Calculated properties

Formula, Symmetry, System, Functional, Remark, Result
intermetallic Ca3Cd4, "Immm, #71", -, PET-MAD-S 1.6 (machine-learned potential), -, bulk modulus 33 GPa
Na4CdAs2 (sodium cadmium arsenide), "R-3m, #166", -, PBEsol, -, energy of formation -0.4 eV/atom
K2MgH4 (potassium magnesium hydride), "I4/mmm, #139", "(001) surface, 20.1 Å film", PBEsol+D3, doubtful: it includes the strain energy of another functional's geometry, surface energy 0.2 J/m2
In2Si2P3Br3, -, sheet, HLE16, doubtful, electron affinity 5.2 eV
intermetallic SrPdAg4, "F-43m, #216", "yttrium dopant on a strontium site, 1 in 4", rVV10, "doubtful: the average over energy may be far from the value at the Fermi level itself, and can even change the other way", density of states within about 0.4 eV of the Fermi level 0.340 states/eV per atom
(010) Cs2TeO2F4 surface, "C2/m, #12", 12.5 Å film, r2SCAN, -, surface energy 0.3 J/m2
(010) WSi2C3 surface, "Imm2, #44", 9.6 Å film, r2SCAN, -, calculated band gap 0.0 eV
CsAuTe (cesium gold telluride), -, "(001) slab, about 14 Å thick, with Rb for the outermost Cs", PBEsol, -, calculated band gap 1.1 eV
Zr3RhNi2Ga3, P-62m, "(10-10) surface, 17.9 Å film", r2SCAN, -, density of states within about 0.2 eV of the Fermi level 0.632 states/eV per atom
RbMgRhCl6 (rubidium magnesium rhodium chloride), "P312, #149", -, SevenNet-0 (machine-learned potential), -, volume 29 Å³/atom
intermetallic HfTiNbSn, -, "(110) slab, about 12 Å thick, with Pb for the outermost Sn", rMS-RPBEl, -, work function 4.2 eV
ordered Sn0.6Ge0.4, "I-4m2, #119", "neutral tin vacancy defect (site 1 of 3), 30-atom cell", r2SCAN, -, density of states within about 0.4 eV of the Fermi level 0.211 states/eV per atom
(110) intermetallic Sc4Pd5Ag surface, "P4/mmm, #123", 9.3 Å film, MS0, doubtful: it includes the strain energy of another functional's geometry, surface energy 1.2 J/m2
ordered Mg0.75Cd0.25S, "P-43m, #215", -, r2SCAN, -, lattice constant a 5.714 Å
intermetallic Ni5ZnAl2, "Cmmm, #65", "neutral zinc vacancy defect, 32-atom cell, from the pure elements", LDA, doubtful: it includes the strain energy of another functional's geometry, defect formation energy 2.5 eV
TaW3S5Se3, Pm, "Mo substituting for W (next to 2 S and 4 Se), 1 in 6", HSE06+D3(BJ), "doubtful: the cells may differ in a second way, such as a distortion that only some of them made, so their differences needn't come from the stated change", substitution energy -0.4 eV